Calculated properties

With r2SCAN molecular dynamics, we obtain for one impact of a neutral 14 eV Ar atom on (0001) surface of graphite (incident at 60° from the normal, on a line that passes 1.79 Å from C at the top and 1.37 Å from C at the top, slab at 0 K, depths below the host's highest atom, negative above it) (remark: one trajectory, not a mean) a change in potential energy ΔU at t = 51.3 fs of 2.64 eV, a change in potential energy ΔU at t = 70.5 fs of 2.64 eV, a change in potential energy ΔU at t = 89.7 fs of 2.58 eV, a change in potential energy ΔU at t = 118.4 fs of 2.53 eV, a change in potential energy ΔU at t = 137.6 fs of 2.11 eV and a change in potential energy ΔU at t = 179 fs of 1.25 eV.
With r2SCAN molecular dynamics, we obtain for one impact of a neutral 15 eV He atom on adsorbate-free W(100) (incident along the normal, on a line that passes 0.53 Å from W at the top and 1.73 Å from W 1.5 Å below the top, slab at 0 K, depths below the host's highest atom, negative above it) (remark: one trajectory, not a mean) a change in potential energy ΔU at t = 72.1 fs of 0.60 eV.
Calculations on one impact of a neutral 4 eV Xe atom on adsorbate-free Pt(111) (incident at 45° from the normal, on a line that passes 0.97 Å from Pt at the top and 1.34 Å from Pt at the top, slab at 0 K, depths below the host's highest atom, negative above it) with r2SCAN molecular dynamics (remark: one trajectory, not a mean) yield a change in potential energy ΔU at t = 1.3 fs of -0.06 eV, a change in potential energy ΔU at t = 27.2 fs of -0.10 eV, a change in potential energy ΔU at t = 53.6 fs of -0.13 eV, a change in potential energy ΔU at t = 80.1 fs of -0.05 eV, a change in potential energy ΔU at t = 107.2 fs of 0.44 eV and a change in potential energy ΔU at t = 136.8 fs of 1.24 eV.
With r2SCAN molecular dynamics, we obtain for the recoil ejection of SiH from the surface of clean Si(100)-p(2×2) buckled-dimer surface after addition of 5.1 H atoms per nm² (kick along the outward normal to the group SiH as a whole, which has 3 Si-Si bonds to the surface and whose Si lies 1.39 Å below the highest atom, 1.18 nm² cell at 0 K, one trajectory after a recoil of 9.696 eV) a change in potential energy ΔU at t = 6.84 fs of 1.06 eV, a change in potential energy ΔU at t = 14.16 fs of 3.13 eV, a change in potential energy ΔU at t = 22.79 fs of 5.09 eV, a change in potential energy ΔU at t = 32.39 fs of 6.10 eV, a change in potential energy ΔU at t = 44.21 fs of 6.17 eV and a change in potential energy ΔU at t = 58.69 fs of 6.64 eV.
With r2SCAN molecular dynamics, we obtain for the recoil ejection of MoO from the surface of monolayer of MoS2, then modified (S replaced by O: 2.9 per nm²) (kick along the outward normal to the group MoO as a whole with ligands that it shared with its neighbours, which has 4 Mo-S, 1 Mo-O and 2 O-Mo bonds to the surface and whose Mo lies 1.66 Å below the highest atom, 1.40 nm² cell at 0 K, one trajectory after a recoil of 19.29 eV) a change in potential energy ΔU at t = 9.31 fs of 3.39 eV, a change in potential energy ΔU at t = 20.25 fs of 6.93 eV, a change in potential energy ΔU at t = 32.72 fs of 8.05 eV, a change in potential energy ΔU at t = 46.12 fs of 9.11 eV, a change in potential energy ΔU at t = 60.26 fs of 10.05 eV and a change in potential energy ΔU at t = 75.11 fs of 11.29 eV.
With r2SCAN molecular dynamics, we obtain for one impact of a neutral 15 eV Ar atom on rearranged form of amorphous SiO2 with F (incident along the normal, aimed at a point 0.1 Å from the highest Si atom, on a line that passes 0.89 Å from F 0.8 Å above the top and 0.10 Å from Si 0.4 Å below the top, slab at 0 K, depths below the host's highest atom, negative above it) (remark: the total energy wasn't well conserved; one trajectory, not a mean; a learned potential made the glass) a change in potential energy ΔU at t = 89.9 fs of 8.81 eV, a change in potential energy ΔU at t = 110.9 fs of 8.37 eV, a change in potential energy ΔU at t = 151.5 fs of 7.84 eV and a change in potential energy ΔU at t = 274.3 fs of 6.15 eV.
Calculations on the recoil ejection of Si from the surface of pristine Si0.5Ge0.5(100) in the p(2×2) asymmetric-dimer configuration (kick along the outward normal to the Si atom, which has 2 Si-Ge and 1 Si-Si bonds to the surface and lies 0.90 Å below the highest atom, 1.22 nm² cell at 0 K, one trajectory after a recoil of 6.718 eV) with r2SCAN molecular dynamics yield a change in potential energy ΔU at t = 8.03 fs of 0.68 eV, a change in potential energy ΔU at t = 16.8 fs of 1.70 eV, a change in potential energy ΔU at t = 24.73 fs of 2.21 eV, a change in potential energy ΔU at t = 35.13 fs of 3.23 eV, a change in potential energy ΔU at t = 47.83 fs of 4.59 eV and a change in potential energy ΔU at t = 65.32 fs of 5.45 eV.
Calculations on one impact of a neutral 25 eV H atom on pristine monoclinic HfO2(-111) (incident along the normal, aimed at a point 0.1 Å from the highest Hf atom, on a line that passes 1.69 Å from O at the top and 0.10 Å from Hf 0.9 Å below the top, slab at 0 K, depths below the host's highest atom, negative above it) with r2SCAN molecular dynamics (remark: one trajectory, not a mean) yield a change in potential energy ΔU at t = 0.1 fs of -0.03 eV, a change in potential energy ΔU at t = 1 fs of -0.08 eV, a change in potential energy ΔU at t = 1.9 fs of -0.19 eV, a change in potential energy ΔU at t = 2.9 fs of 0.10 eV, a change in potential energy ΔU at t = 3.8 fs of 6.00 eV and a change in potential energy ΔU at t = 4.7 fs of 24.40 eV.
With r2SCAN molecular dynamics, we obtain for the recoil ejection of Br from the surface of initially clean Cu(111) surface with Br at a coverage of 4.6 × 10¹⁴ cm⁻² (kick along the outward normal to the Br atom, which has 3 Br-Cu bonds to the surface and lies 0.01 Å below the highest atom, 0.66 nm² cell at 0 K, one trajectory after a recoil of 3.613 eV) a change in potential energy ΔU at t = 17.54 fs of 0.51 eV, a change in potential energy ΔU at t = 38.74 fs of 1.33 eV, a change in potential energy ΔU at t = 64.41 fs of 2.05 eV, a change in potential energy ΔU at t = 90.59 fs of 2.51 eV and a change in potential energy ΔU at t = 126.33 fs of 2.78 eV.
Calculations on the recoil ejection of Cl from the surface of initially bare TiN(100), then modified (N replaced by 3 Cl: 1.4 per nm²) (kick along the outward normal to the Cl atom, which has 1 Cl-Ti bond to the surface and is outermost, 0.71 nm² cell at 0 K, one trajectory after a recoil of 4.37 eV) with r2SCAN molecular dynamics (remark: the fragment may still share charge with the slab where its flight was stopped) yield a change in potential energy ΔU at t = 10.64 fs of 0.70 eV, a change in potential energy ΔU at t = 23.6 fs of 1.71 eV, a change in potential energy ΔU at t = 39.05 fs of 2.48 eV, a change in potential energy ΔU at t = 55.89 fs of 2.83 eV and a change in potential energy ΔU at t = 72.73 fs of 2.86 eV.
With r2SCAN molecular dynamics, we obtain for one impact of a neutral 35 eV Ar atom on bare MgO(100) (incident along the normal, on a line that passes 1.09 Å from O at the top and 1.11 Å from Mg at the top, slab at 0 K, depths below the host's highest atom, negative above it) (remark: the total energy wasn't well conserved; one trajectory, not a mean) a change in potential energy ΔU at t = 239.3 fs of 11.80 eV.
With r2SCAN molecular dynamics, we obtain for one impact of a neutral 25 eV Ne atom on GaN(0001), with three Cl for every four top Ga atoms (incident along the normal, on a line that passes 1.42 Å from Cl 1.8 Å above the top and 0.16 Å from Ga 0.1 Å below the top, slab at 0 K, depths below the host's highest atom, negative above it) (remark: one trajectory, not a mean) a change in potential energy ΔU at t = 145.8 fs of 8.94 eV and a change in potential energy ΔU at t = 270.8 fs of 7.32 eV.